{"compound": "SiMe3(OEt) adsorbed on amorphous HfO2 with 6.7 OH per nm²", "system": "associative (non-dissociative) adsorption at 0.84 nm⁻²", "method": "r2SCAN+rVV10", "remark": "one small patch, and a learned potential made the glass", "shortest bond from adsorbate O to surface Hf [Å]": 2.42, "largest change in Si-O bond length on adsorption [Å]": 0.049, "largest change in C-O bond length on adsorption [Å]": 0.033, "largest change in C-H bond length on adsorption [Å]": -0.011}